Computed values

When cubic platinum monosilicide (P2$_{1}$3, #198) is calculated with SevenNet-l3i5 (machine-learned potential), the lowest Γ-point phonon frequency excluding acoustic modes (imaginary reported as negative) is 40.95 cm-1.
We ran MACE-MPA-0 (machine-learned potential) on ordered Ba₀.₅Sr₀.₅HfO₃ (#123) and found that its E$_{form}$ is -3.53 eV/atom.
When Sn2GeTe3 (P-3m1) is calculated with AM05, the E$_{form}$ is -0.23 eV/atom.
When trigonal mercuric telluride (P3$_{2}$21, #154) (-0.5% equibiaxial strain in (0001)) is calculated with SevenNet-0 (machine-learned potential), the strain energy E$_{s}$ is 0.127 meV/atom and the ⟨σ$_{∥}$⟩ (tension positive) is -0.123 GPa.
When rhombohedral NaAuC$_{2}$N$_{2}$ (R-3, #148) (+0.5% equibiaxial strain in (0001)) is calculated with SevenNet-l3i5 (machine-learned potential), the strain energy E$_{s}$ is 0.067 meV/atom and the ⟨σ$_{∥}$⟩ (tension positive) is 0.117 GPa.
We ran GFN1-xTB (tight binding) on NbW2ReS8 (Pmm2) (remark: doubtful: it relaxed to a cell whose proportions differ from the given one's by over 8%) and found that its lowest Γ-point phonon frequency excluding acoustic modes (imaginary reported as negative) is 21.60 cm-1.
When orthorhombic Pb$_{3}$Ga$_{5}$ (C222, #21) (in the Pb$_{3}$Sn$_{5}$ lattice) is calculated with MS2, the theoretical electronic band gap is 0.00 eV.
We ran DFT (PBE) on monoclinic BaSrBi$_{4}$O$_{12}$ (P2/m, #10) and found that its theoretical electronic band gap is 1.20 eV.
We ran SevenNet-0 (machine-learned potential) on YSiGeTaO8 (I-4m2) and found that its lowest Γ-point phonon frequency excluding acoustic modes (imaginary reported as negative) is 106.3 cm-1.
We ran HSEsol on spinel ZnCr$_{2}$Se$_{4}$ and found that its theoretical electronic band gap is 1.07 eV. When it is measured, the optical gap is 1.28 eV (spinel, optical measurement).
When trigonal Co$_{3}$ZnSi$_{5}$ (P3m1, #156) (+2.4% equibiaxial strain in (0001)) is calculated with GFN1-xTB (tight binding), the volume is 14.3 Å3/atom.
We ran DFT (PBE) on trigonal HfZrTiN$_{3}$ (P-3m1, #164) (0% unlike-species pairs, P-3m1 ordering) (remark: doubtful: it includes the strain energy of another functional's geometry) and found that its ΔE relative to the P3m1 configuration is 3.947 meV/atom.